DFT results

InRu5V4 (P4/mmm) | r2SCAN + spin-orbit coupling | magnetic anisotropy constant K: 0.22 MJ/m³ | magnetocrystalline anisotropy (MCA): 0.049 meV per magnetic atom | μ₀M_spin: 0.17 T
Ti4Sr2O9F2 (C2/m) | r2SCAN + spin-orbit coupling | magnitude of the valence-band spin splitting: 0.00 meV | valence-band spin-splitting strength α_v: 0.00 eV Å | conduction-band spin splitting: 0.00 meV | conduction band spin splitting parameter α_c: 0.00 eV Å